According to PBEsol, tetragonal Ba₂Re₂O₉ (space group P4/nmm) has a compression modulus of 28 GPa.
According to HSE06, antimonselite (antimony(III) selenide) (carriers: electrons) has a min[E_CB2(k) − E_CB1(k)] for k near the CBM (HSE06, up to 5 eV) of 0.00 eV.
According to PBEsol, cubic Ti₃CdN (space group Pm-3m) has a magnetization M of 0.00 μB/atom.
According to r²SCAN, monoclinic NaPb₂LaSnSe₅ (space group Cm) has a crystallographic density Dx of 6.29 g/cc and a cohesion energy of 3.81 eV/atom.
At the r²SCAN level, monoclinic ZnAu₂SnS₄ (space group C2/m) shows a compression modulus of 69 GPa.
According to linear response in r2SCAN, hexagonal YbHg₂ (space group P6/mmm) has an e-ph coupling parameter λ from the r²SCAN meta-GGA of 0.30.
At the r²SCAN level, tetragonal Os₂IrSi₄ (space group I4₁/a) shows a compression modulus of 216 GPa.
At the r2SCAN+rVV10 level, Sc2Ti5Ge2N10 (space group P-3m1) shows a minimum plasma energy over polarizations of 0.26 eV, a ratio of the second-largest to the largest principal plasma energy of 1, a solar absorptance of a flat surface of 48 %, a T_vis (daylight, 10 nm thick film) of 78 %, a plasmonic figure of merit −ε′/ε″ at 633 nm of 0.00 and a reflectance at 633 nm of 7 %.